Calculated properties

Q: What does r²SCAN give for a neutral Ca-site vacancy in columbite calcium metaniobate (calcium-rich environment)?
A: The change of net moment is 0.0 μB.

Task: estimate the HSE06 result for C replacing N in AlN (aluminium nitride) (remark: shallow levels aren't counted).
Answer: lowest stable charge -1 e

Task: estimate the r2SCAN with HSE06 band edges result for Si vacancy in Ca3Al2Si3O12 (Ia-3d) (remark: further charges may be stable).
Answer: transition level above valence band (-3/-4) 4.85 eV and transition level below conduction band (-3/-4) 2.21 eV

Task: estimate the r2SCAN with HSE06 band edges result for Sn on Zn's site in Cu2ZnSnS4 (I-42m) (remark: further charges may be stable).
Answer: unpaired electrons (charge +2) 0.00, unpaired electrons (charge +1) 1 and unpaired electrons (charge 0) 0.00

Q: What does r2SCAN with HSE06 band edges give for Al vacancy in GaAl3As4 (P-43m) (remark: further charges may be stable)?
A: The emission width at 300 K (electron capture at charge 0) is 0.24 eV.

Q: What does r2SCAN+rVV10 give for F2 O1 Re1 (C2/m)?
A: The layer spacing in the crystal is 5.40 Å and the shortest contact between layers is 2.83 Å.

Task: estimate the r2SCAN+rVV10 result for a random solid solution of Mn$_{0.267}$Ga$_{0.733}$Sb (F-43m).
Answer: formation energy -0.1 eV/atom

Task: estimate the r2SCAN+rVV10 with HSE06 band edges result for an As-site vacancy in As1 In1 Se1 (Pnma) (optimal growth conditions for forming the defect).
Answer: formation energy with Fermi level in mid gap 0.87 eV

Q: What does r2SCAN with HSE06 band edges give for Nb on Ti's site in SrTiN2 (P4/nmm) (remark: further charges may be stable)?
A: The transition level above valence band (+1/0) is 1.95 eV and the transition level below conduction band (+1/0) is 0.01 eV.

Task: estimate the r2SCAN+rVV10 with HSE06 band edges result for Sc replacing Hf in 1T-hafnium(IV) selenide (P-3m1).
Answer: transition level above valence band (0/-1) 0.01 eV and transition level below conduction band (0/-1) 1.14 eV

Task: estimate the r2SCAN with HSE06 band edges result for interstitial Te in BaTe4O9 (C2/c) (remark: further charges may be stable).
Answer: emission width at 300 K (electron capture at charge +1) 0.51 eV

Q: What does r²SCAN give for a C4 N1 Sc8(10-11) slab (R-3m) (half a plane of Sc termination above C$_2$N, 4 Sc and 2 C)?
A: The work function is 3.1 eV.